Computed values

orthorhombic BeBrCl [Ima2], uniaxial strain ε = +1% along [001] / r2SCAN+D3(BJ) (remark: doubtful) / m$_h$* (harmonic average over directions): 3.330 m_e
Li2TiMoO6 [R-3] / PBE+U / m$_h$* (harmonic average over directions): 1.743 m_e
monoclinic Ge$_8$SSe$_7$ [Cm] / RPBE (remark: doubtful) / m$_h$* (harmonic average over directions): 0.410 m_e
matlockite (PbFCl) [P4/nmm], biaxially strained by -3% in the (001) plane / GLLB-SC / m$_h$* (harmonic average over directions): 0.972 m_e